orthorhombic Al₂AgSrSi(100) surface in Imm2, film thickness 4.2 Å by DFT-PBEsol → work function 3.5 eV